Simulation summary

* BiAgK2 (space group #63), +1.5% [100] uniaxial strain: HSE06@PBE calculated Eg (direct) 1.436 eV
* φ-AgIn2 (space group I4/mcm), +1.2% biaxial strain in the (100) plane: PBEsol D(E) averaged from about 0.2 eV below to about 0.2 eV above EF 0.392 states/eV per atom, average in-plane stress (tensile positive) 1.196 GPa
* ZnSc2GeO6 (space group #187): rigid-ion Morse (force field) softest optical mode frequency at q = 0 (negative if unstable) 82.62 cm^-1
* α-cristobalite SiO2: r2SCAN CBM effective mass 0.54 m_0; vs observed: SiO2 (amorphous): electron mass = 0.5 m_e (film, tunnelling effective mass, thermally grown thin oxide, Fowler-Nordheim tunnelling)
* Zn2GeSiN4 (space group #4), ε_biax = +3% in the (001) plane: PBEsol E(ε) − E(0) 22.54 meV atom⁻¹, average in-plane stress (tensile positive) 11.00 GPa
* AlB2-type TiB2 (space group #191): rev-vdW-DF2 softest optical mode frequency at q = 0 (negative if unstable) 517.1 cm^-1
* WSeTe, free-standing 2D crystal, +2% in-plane biaxial strain: r2SCAN+D3(BJ) E(ε) − E(0) 10.82 meV atom⁻¹, mean normal membrane stress (tension positive) 2.468 N/m
* BiNbLi2O6 (space group #146), ε_biax = +1.2% in the (0001) plane: MACE-MPA-0 (machine-learned potential) volume 12.7 A^3/atom
* Si3CGe2 (space group P3m1), at 2 GPa: PBEsol D(E) averaged from about 0.2 eV below to about 0.2 eV above EF 0.153 states/eV per atom
* Fe2HgS4 (space group #227): r2SCAN net spin moment 0.29 Bohr magnetons per atom
* GeBiSbTe4, free-standing 2D crystal, uniaxial strain of -1% in the sheet plane, transverse to the shortest primitive vector: PBE average nearest-neighbour interatomic distance 2.995 Å, z_max − z_min of the atomic positions 11.26 Å, minimum first-shell distance around Te 2.830 Å, maximum first-shell bond length around tellurium 3.309 Å, in-plane strain perpendicular to the loading direction 0.261 %
* LuScLa2O6 (space group #6), -1% [001] uniaxial strain: CHGNet 0.3.0 (machine-learned potential) volume 14.7 A^3/atom